First-principles data

Ti3ZnO (Cmcm)
functional: r²SCAN
enthalpy of formation: -1.30 eV per atom

β-Y2Si2O7 (C2/m)
functional: HSE06
largest principal value of the lattice thermal conductivity tensor at 300 K (HSE06, phonon BTE): 11.59 W/m·K

hexagonal W-Al compound WAl5 (#182)
functional: r²SCAN
average volume per atom: 15.1 Å³ per atom

Mg7Ga4 (P-6m2)
functional: r²SCAN
magnetic moment: 0.00 Bohr magnetons per atom